DFT results

crystal & symmetry & system & method & net spin moment [μB per atom] \\
\hline
monoclinic MnAu$_{6}$Ag$_{2}$(100) & C2/m & t$_{film}$ = 8.6 Å & GGA-PBEsol & 0.49 \\